First-principles data

Task: estimate the PBEsol on HSE06 geometries result for Hf_{Zr}–Ta_{Zr} in monoclinic zirconium(IV) oxide (charge 0, spin 1/2, about C1 symmetry, nucleus: Ta with 7 O at 2.01 to 2.24 Å, part of the defect and with the most spin) (remark: transition-metal guests' couplings missed their lab check; the orbital term is left out, and may be large; the isotropic part lacks core polarization).
Answer: anisotropic hf constant b(¹⁸¹Ta) (defined by A∥ = a + 2b) 58.4 MHz